DFT results

an As vacancy near the interface of pseudomorphic Al0.25Ga0.75As on GaAs(001), 2.1 Å into the Al0.25Ga0.75As from interface 1, at a site bonded to 1 Al + 3 Ga; DFT-HSE06 (remark: one site in one model; a metastable level; this method missed its lab check); defect transition level (+1/0) above EV of Al0.25Ga0.75As 0.81 eV; (+1/0) charge transition level below the CBM of Al0.25Ga0.75As 0.76 eV